{"compound": "Au3ScCl6 (gold scandium chloride)", "space_group": "R-3", "method": "r²SCAN", "ε_elec from r2SCAN": 4.72}
{"compound": "KSrCl3 (potassium strontium chloride)", "space_group": "P3m1", "method": "HSE06", "heat of formation [eV/atom]": -2.38}
{"compound": "Se2S2Cl2", "space_group": "C2/c", "method": "r²SCAN+D4", "mean atomic volume [A^3/atom]": 29.5}
{"compound": "half-Heusler LuPtSb", "space_group": "F-43m", "method": "r²SCAN+rVV10, averaged at 300 K", "average effective mass of holes [mₑ]": 0.21}
{"compound": "BaAgP3O9", "space_group": "P-6c2", "method": "r²SCAN+rVV10", "density [g/cc]": 3.74, "energy above the lowest-energy combination of other phases [meV/atom]": 55, "crystal binding energy relative to isolated atoms [eV/atom]": 5.33}
{"compound": "Na2Li(NO3)3", "space_group": "Cc", "method": "r²SCAN, of the electrons alone, at long wavelengths", "index of refraction": 1.516, "double refraction": 0.233}
{"compound": "KTlCl2 (potassium thallium chloride)", "space_group": "Fm-3m", "method": "an optimally tuned hybrid with spin-orbit coupling", "computed bandgap [eV]": 5.65}
{"compound": "Ba2CuHg", "space_group": "Fm-3m", "method": "r²SCAN", "heat of formation [eV/atom]": -0.20}
{"compound": "intermetallic Ti2TaIn", "space_group": "P4/mmm", "method": "linear response in PBEsol", "λ_e-ph": 0.55}
{"compound": "Zr2P3S", "space_group": "P4mm", "method": "r²SCAN+rVV10", "current spin polarisation (positive for majority spin) [%]": 0.0, "RMS Fermi velocity v_F,rms [10⁵ m/s]": 9.27, "smallest principal plasma frequency [eV]": 1.14, "ρλ figure of merit [10⁻¹⁶ Ω m²]": 20.2, "ρ × λ (best axis) [10⁻¹⁶ Ω m²]": 13.9, "ρλ along the worst axis [10⁻¹⁶ Ω m²]": 252.4}
{"compound": "Y4Nb3O12(AsO4)", "space_group": "C2", "method": "G0W0 with spin-orbit coupling", "computed bandgap [eV]": 6.13}
{"compound": "TlSnAs (thallium tin arsenide)", "space_group": "R3m", "method": "r²SCAN+rVV10", "mean atomic volume [A^3/atom]": 28.5}